Calculated properties

We ran non-SCC DFTB (tight binding) on orthorhombic tridymite (SiO2) (C2221) (+2.4% biaxial strain in the (010) plane, other dimensions held) and found that its strain energy is 1.505 meV per atom and its direction-averaged in-plane stress σip (positive for tension) is 0.700 GPa.
We ran PET-OMAD-S (machine-learned potential) on ReSTe (F4̄3m) (+3% strain applied along the [110] axis) and found that its strain energy is 6.377 meV per atom and its uniaxial normal stress (compression negative) is 3.079 GPa.
We ran GGA-PBEsol on Zn₆AgCuMg (Cm) (+1.5% isotropic strain within the (010) plane) (remark: doubtful) and found that its strain energy is 2.605 meV per atom.
We ran GFN1-xTB (tight binding) on Ga₆PAs₅ (C2) (+1% strain applied along the [100] axis) and found that its strain energy is 0.512 meV per atom and its uniaxial normal stress (compression negative) is 0.706 GPa.
We ran PET-OMat-S (machine-learned potential) on bismuth oxyselenide (I4/mmm) (-0.8% strain applied along the [100] axis) and found that its strain energy is 0.515 meV per atom and its uniaxial normal stress (compression negative) is -0.979 GPa.
We ran GGA-PBEsol on Al₂SrCa₂As₄ (C2/m) (shear strain of +6.75% between the [001] and [010] directions) and found that its strain energy is 5.773 meV per atom and its shearing stress (τ) is 1.111 GPa.
When PtTi₃S₈ (R3̄m) (+4.5% isotropic strain within the (0001) plane) is calculated with PET-OMat-S+D3(BJ) (machine-learned potential), the strain energy is 28.32 meV per atom and the direction-averaged in-plane stress σip (positive for tension) is 5.191 GPa.
When ordered In₀.₅Ga₀.₅P₀.₅Sb₀.₅ (R3m) (+3% strain applied along the [112̄0] axis) is calculated with SevenNet-l3i5+D3(BJ) (machine-learned potential), the strain energy is 3.764 meV per atom and the uniaxial normal stress (compression negative) is 1.491 GPa.
When NiCo₃ (I4/mmm) (+2% strain applied along the [110] axis) is calculated with MEAM (force field), the strain energy is 3.261 meV per atom and the uniaxial normal stress (compression negative) is 4.604 GPa.
When ScCr2AlO6 (R3) (+1.6% uniaxial strain along [0001]) is calculated with CHGNet 0.3.0 (machine-learned potential), the strain energy is 1.241 meV per atom and the uniaxial normal stress (compression negative) is 2.513 GPa.
We ran r²SCAN on WAu5 (P-62m) (+2.4% biaxial strain in the (0001) plane) (remark: doubtful: two programs disagree under PBEsol) and found that its strain energy is 15.07 meV per atom.
When ordered RbCuS₀.₅Te₀.₅ (Amm2) (+3% axial strain along [010] at fixed cross-section) is calculated with GGA-PBEsol, the strain energy is 1.216 meV per atom and the uniaxial normal stress (compression negative) is 0.640 GPa.
When Al₂Ca₂Te₅ (P3̄m1) (-1.6% isotropic strain within the (0001) plane) is calculated with r2SCAN+D3(BJ), the strain energy is 4.155 meV per atom and the direction-averaged in-plane stress σip (positive for tension) is -1.284 GPa.
We ran PET-MAD-S 1.6 (machine-learned potential) on ordered Ga₀.₅Al₀.₅P₀.₅Sb₀.₅ (P3m1) (shear strain of +1.12% between the [0001] and [112̄0] directions) and found that its strain energy is 0.229 meV per atom and its shearing stress (τ) is 0.296 GPa.
We ran PET-MAD-S 1.6 (machine-learned potential) on SnIn₇Pt₄Rh₂ (Pm) (+1.6% axial strain along [100] at fixed cross-section) and found that its strain energy is 2.233 meV per atom and its uniaxial normal stress (compression negative) is 2.116 GPa.
When cadmium titanate (Pnma) (+1.6% axial strain along [001] at fixed cross-section) is calculated with PET-OMAD-S (machine-learned potential), the strain energy is 2.755 meV per atom and the uniaxial normal stress (compression negative) is 5.012 GPa.
We ran MACE-MPA-0 (machine-learned potential) on Zr3Co2Cu (P4/mmm) (-0.5% biaxial strain in the (001) plane) and found that its strain energy is 0.331 meV per atom and its direction-averaged in-plane stress σip (positive for tension) is -0.625 GPa.
When Ag₅Cu (Cmmm) (+1.5% isotropic strain within the (001) plane) is calculated with EAM (force field), the strain energy is 1.539 meV per atom and the direction-averaged in-plane stress σip (positive for tension) is 0.949 GPa.
We ran MACE-MPA-0 (machine-learned potential) on ZnSnSb2 (I-42d) (-1% biaxial strain in the (110) plane) and found that its strain energy is 1.562 meV per atom and its direction-averaged in-plane stress σip (positive for tension) is -0.778 GPa.
When Ag₃Na₃As₂ (R3̄m) (+3.6% axial strain along [11̄00] at fixed cross-section) is calculated with GGA-PBEsol, the strain energy is 4.972 meV per atom and the uniaxial normal stress (compression negative) is 1.948 GPa.
We ran r²SCAN on ordered Cd₀.₇₅Hg₀.₂₅Se (Pm) (-2.4% isotropic strain within the (100) plane) and found that its strain energy is 9.304 meV per atom and its direction-averaged in-plane stress σip (positive for tension) is -2.044 GPa.
When TaTiAl10 (R-3) (-1.5% biaxial strain in the (11-20) plane, other dimensions held) is calculated with MACE-MPA-0 (machine-learned potential), the strain energy is 6.985 meV per atom and the direction-averaged in-plane stress σip (positive for tension) is -4.967 GPa.
We ran PET-MAD-S 1.6 (machine-learned potential) on a 2D form of SnZrSe₄ (-1% equibiaxial in-plane strain) and found that its strain energy is 2.028 meV per atom and its mean in-plane stress (σxx + σyy)/2 (negative in compression) is -0.778 N/m.
We ran r2SCAN+rVV10 on HRhS₂ (Pmn2₁) (+0.8% isotropic strain within the (010) plane) and found that its strain energy is 1.100 meV per atom and its direction-averaged in-plane stress σip (positive for tension) is 1.445 GPa.
When double perovskite UMgBa₂O₆ (+2% isotropic strain within the (111) plane) is calculated with r2SCAN+SOC, the strain energy is 8.295 meV per atom and the direction-averaged in-plane stress σip (positive for tension) is 4.397 GPa.
We ran PET-OMat-S (machine-learned potential) on Ga₄Co₂Fe (I4/mmm) (+1.2% isotropic strain within the (001) plane) and found that its strain energy is 2.366 meV per atom and its direction-averaged in-plane stress σip (positive for tension) is 2.381 GPa.
When PbSi6CGe6 (Cm) (+1% biaxial strain in the (001) plane, other dimensions held) is calculated with r²SCAN, the strain energy is 2.396 meV per atom and the direction-averaged in-plane stress σip (positive for tension) is 1.935 GPa.
We ran PET-OMat-S (machine-learned potential) on Cs₂SiS₃ (C2/m) (+3% axial strain along [100] at fixed cross-section) and found that its strain energy is 2.242 meV per atom and its uniaxial normal stress (compression negative) is 0.651 GPa.
We ran PET-OMat-S (machine-learned potential) on HfTi₃CN₃ (P4/mmm) (+4.5% strain applied along the [110] axis) and found that its strain energy is 24.25 meV per atom and its uniaxial normal stress (compression negative) is 16.70 GPa.
When Ni₇Co₂MoW₂ (C2/m) ((010) biaxial strain, ε∥ = -4.5%, ε⊥ = 0) is calculated with EAM (force field), the strain energy is 68.51 meV per atom and the direction-averaged in-plane stress σip (positive for tension) is -22.34 GPa.
We ran GGA-PBEsol on Cu2NbVO6 (R3) (-4.5% uniaxial strain along [0001]) and found that its strain energy is 10.12 meV per atom and its uniaxial normal stress (compression negative) is -6.423 GPa.
We ran PET-OMAD-S (machine-learned potential) on lanthanum lutetium oxide (P3m1) (-1.5% strain applied along the [112̄0] axis) (remark: doubtful: it relaxed to a cell whose proportions differ from the given one's by over 8%) and found that its strain energy is 1.823 meV per atom and its uniaxial normal stress (compression negative) is -2.492 GPa.